O8 Ta2 W1 (Cm) by PBEsol → ⟨d⟩ from the Ta site to its 2 NNs 1.902 angstrom